| compound | space group | case | theory | remark | result |
|---|---|---|---|---|---|
| baddeleyite-type HfO2 | - | Nb-N pair (Nb_Hf–N_i), charge +2, C1 symmetry, local vibrational mode: the only one | HSE06 at r²SCAN's lattice | its lab check passed, but had no case like this | harmonic frequency 973 cm^-1 |
| alpha-Al2O3 | - | C-H pair (C_Al–H_i), charge 0, C3 symmetry, local vibrational mode: the 4th highest of 4, 2-fold degenerate | r2SCAN | its lab check passed, but had no case like this | harmonic frequency 956 cm^-1; harmonic vibrational wavenumber after ¹²C → ¹³C isotopic substitution of the defect's C 934 cm^-1 |
| amorphous SiO2 with 4.1 OH per nm² | - | band of the symmetric Si-O stretch of OH bonded to Si (mixed with the motion of the slab's own bonds; one mode per cell) at the reacting site after the step O-H* + SiMe3Cl → O-SiMe3* + HCl, 1.5 nm² cell | PBEsol | such values missed their lab check in r2SCAN+rVV10; one small patch, and a learned potential made the glass; the product may have lower forms | harmonic vibrational frequency 877 cm^-1 |
| clean 2×1-reconstructed Si(001) surface | - | band of the symmetric Si-Cl stretch of Cl bonded to Si (one mode per cell) at the reacting site after the step SiH2Cl2(g) → SiHCl2* + H* (at the two atoms of one dimer (bare Ge and bare Ge)), cell area 2.4 nm² | r²SCAN+rVV10 | the product may have lower forms | harmonic vibrational frequency 521 cm^-1; ω_harm (D in place of H) 505 cm^-1 |
| β-Si3N4(0001) with 6.0 NH2 and 6.0 NH per nm² | - | band of the rock of NH2 bonded to Si (the higher in wavenumber of 2 such; one mode per cell) at the reacting site after the step N-H* + SiMe3(NMe2) → N-SiMe2(NMe2)* + CH4, 1.5 nm² cell | r²SCAN+rVV10 | such values missed their lab check in r2SCAN+rVV10; the product may have lower forms | harmonic vibrational frequency 906 cm^-1; ω_harm (D in place of H) 724 cm^-1 |
| hydroxylated monoclinic ZrO2(-111) slab carrying 4.5 bridging OH groups per square nanometer | - | band of the O-H stretch of weakly hydrogen-bonded OH bonded to two Zr (one mode per cell) at the reacting site after the step O-H* + HfCl4 → O-HfCl3* + HCl, cell area 1.3 nm² | rev-vdW-DF2 | such values missed their lab check in r2SCAN+rVV10; the product may have lower forms | harmonic vibrational frequency 3525 cm^-1 |
| gaseous TeCl2⁻ | - | doublet, anion of: tellurium dichloride | ωB97X-D3(BJ) | - | harmonic wavenumber of normal mode 1 of 4 in order of increasing frequency 24 cm^-1; harmonic wavenumber of normal mode 2 of 4 in order of increasing frequency 80 cm^-1; harmonic wavenumber of normal mode 3 of 4 in order of increasing frequency 218 cm^-1; harmonic wavenumber of normal mode 4 of 4 in order of increasing frequency 261 cm^-1 |
| wurtzite ZnO | P63mc | interstitial N, charge +1, Cs symmetry, local vibrational mode: the highest of 2, mainly a stretch of O-N | HSE06 at r²SCAN's lattice | its lab check passed, but had no case like this | harmonic frequency 1557 cm^-1 |